Task: estimate the DFT (PBE) result for the (11-20) surface of BiSb (space group R3m) (4.5 Å film).
Answer: average distance from each atom to its closest neighbor 3.004 Å, distance between the top and bottom atomic planes of the slab 2.364 Å and minimum interatomic distance 3.004 Å

Q: What does DFT (PBEsol) give for SrFePdGe2 (space group I-4m2, tetragonal)?
A: The mean atomic volume is 18.6 A^3/atom.

Q: What does WC give for TiRuTe(110) (space group F-43m, cubic) (thickness t = 10.7 Å) (remark: doubtful: it includes the strain energy of another functional's geometry)?
A: The E_surf is 1.49 J/m2.

Task: estimate the MACE-MPA-0+D3(BJ) (machine-learned potential) result for Mg3ZnSi2O8 (space group P-3m1, trigonal).
Answer: incompressibility 119 GPa